Relaxed structures from a DFT study of the reaction AlH(CH3)2* → AlH(CH3)* + CH3* on Al/Ir-terminated IrAl(110) precovered with 2.9 CH2CHCH2 per nm²

They can include metastable forms and reference structures, such as a clean host or a free molecule. Learned potentials proposed many of the starting structures, and made any amorphous part.

A slab (Al32C9H15Ir32), relaxed in rev-vdW-DF2 with the first 32 atoms held:
88
Lattice="10.4141 0 0 -3.4714 9.8185 0 0 0 25" pbc="T T F"
Ir 0.868 1.227 6
Al 3.471 1.227 6
Ir 6.075 1.227 6
Al 8.678 1.227 6
Al 0 3.682 6
Ir 2.603 3.682 6
Al 5.207 3.682 6
Ir 7.81 3.682 6
Ir -0.868 6.136 6
Al 1.736 6.136 6
Ir 4.339 6.136 6
Al 6.943 6.136 6
Al -1.736 8.591 6
Ir 0.868 8.591 6
Al 3.471 8.591 6
Ir 6.075 8.591 6
Al 0 0 8.126
Ir 2.603 0 8.126
Al 5.207 0 8.126
Ir 7.81 0 8.126
Ir -0.868 2.455 8.126
Al 1.736 2.455 8.126
Ir 4.339 2.455 8.126
Al 6.943 2.455 8.126
Al -1.736 4.909 8.126
Ir 0.868 4.909 8.126
Al 3.471 4.909 8.126
Ir 6.075 4.909 8.126
Ir -2.603 7.364 8.126
Al 0 7.364 8.126
Ir 2.603 7.364 8.126
Al 5.207 7.364 8.126
Ir 6.064 1.227 10.223
Ir 0.826 1.257 10.224
Ir 2.62 3.674 10.224
Ir 7.814 3.678 10.225
Ir -0.83 6.117 10.208
Ir 4.333 6.151 10.227
Al -1.737 8.588 10.241
Ir 0.902 8.555 10.227
Ir 6.05 8.619 10.207
Al 3.459 1.212 10.287
Al 8.682 1.233 10.312
Al -0.007 3.682 10.29
Al 5.207 3.676 10.287
Al 1.743 6.139 10.31
Al 6.961 6.155 10.285
Al 3.468 8.586 10.289
Al 3.41 4.938 12.349
Ir -2.575 7.418 12.28
Ir -0.9 9.76 12.272
Al 5.137 0.026 12.368
Al 1.774 2.375 12.364
Al 6.992 2.416 12.359
Ir 6.06 4.844 12.392
Ir 0.825 4.867 12.4
Al 8.626 4.993 12.393
Al 5.299 7.321 12.373
Ir 4.283 9.784 12.396
Ir -0.837 2.494 12.487
Ir 4.341 2.496 12.472
Al -0.006 7.347 12.502
Ir 2.649 7.391 12.495
Al 6.929 9.809 12.492
C 0.097 2.979 14.523
C 4.511 3.52 14.501
C 0.682 4.349 14.503
C 5.63 4.506 14.492
C 3.589 7.877 14.518
C 4.2 9.238 14.497
C 4.739 2.114 14.602
C 9.101 2.776 14.61
C 2.178 7.682 14.621
H 3.536 3.895 14.839
H 5.754 1.792 14.866
H 0.75 2.161 14.855
H 8.495 3.654 14.864
H 4.236 7.058 14.857
H 1.56 8.553 14.873
H 7.035 0.141 15.032
H 3.954 1.479 15.02
H 8.73 1.845 15.044
H 6.52 4.091 14.988
H 1.66 4.38 15.004
H 0.016 5.073 14.997
H 5.365 5.438 15.008
H 5.199 9.238 14.955
H 1.809 6.752 15.055
